Calculated properties

r2SCAN+rVV10 gives HgSnGaF₆ (P3, trigonal) a lowest Γ-point phonon frequency excluding acoustic modes (imaginary reported as negative) of -43.45 cm-1.
PBE0+SOC predicts that Hg₂Zn₃S₂Te₃ (R3m, rhombohedral) has a volume of 27.5 Å^3/atom.
AM05 predicts that CaMg3Ge8 (R-3m) has a volume of 21.6 Å^3/atom.
PBEsol gives In₄NP₂As (R3m, rhombohedral) (under 6 GPa) a density of electronic states g(E) within roughly 0.2 eV on either side of the Fermi level of 0.082 states/eV per atom.
PET-OMat-S (machine-learned potential) gives Ca₂Ga₂Al₂Se₃S₅ (P1, triclinic) a G_Hill of 17.40 GPa, an E_Hill of 46.55 GPa, a frequency of the highest optical mode at Γ in the computed cell of 437.1 cm-1, a mixing energy relative to CaGaAlS₄ and CaGaAlSe₄ in the Cmcm structure of 0.110 meV per atom, a Poisson's ratio (Hill) of 0.338 and a longitudinal acoustic velocity (polycrystalline average) of 4.687 km/s.
HSE06 gives Pd₄Zn₂InSn (P4/mmm, tetragonal) a ΔEf of -0.69 eV/atom.
MACE-MPA-0 (machine-learned potential) predicts that Mo₂WTiSi₄ (Pmm2, orthorhombic) (remark: doubtful: it relaxed to a cell whose proportions differ from the given one's by over 8%) has a volume of 15.2 Å^3/atom.
PBEsol predicts that TiGaSi (Cmcm) (+1.6% uniaxial strain along [010]) has a lowest Γ-point phonon frequency excluding acoustic modes (imaginary reported as negative) of 105.1 cm-1.